DFT results

With r2SCAN+rVV10, we obtain for triclinic KP₈ in P1 a ΔE_f of -0.18 eV atom⁻¹.
With r2SCAN meta-GGA, we obtain for LuCo3O6 in C2/m a ΔE_f of -1.95 eV atom⁻¹.
With r2SCAN+rVV10, we obtain for orthorhombic RbNa₂Nb₃O₉ in Pmc2₁ a ΔE_f of -2.76 eV atom⁻¹.
With r2SCAN meta-GGA, we obtain for rhombohedral zinc orthoperiodate (Zn₅I₂O₁₂) in R-3 a ΔE_f of -0.98 eV atom⁻¹.
With r2SCAN+rVV10, we obtain for monoclinic diboron trioxide (B₂O₃) in C2 a ΔE_f of -2.55 eV atom⁻¹. Experimentally, B2O3 (phase not stated) has a formation enthalpy of -303.64 kcal/mol, or -2.6334 eV/atom (298 K, crystalline, not glass).
With rev-vdW-DF2, we obtain for TaO2(OCN) in P21 a ΔE_f of -1.76 eV atom⁻¹.
With HSE06 hybrid DFT, we obtain for tetragonal calcium perrhenate (CaRe₂O₈) in P4/nnc a ΔE_f of -2.00 eV atom⁻¹.
With r2SCAN meta-GGA, we obtain for tetragonal SrCdBi₂ in I4/mmm a ΔE_f of -0.58 eV atom⁻¹.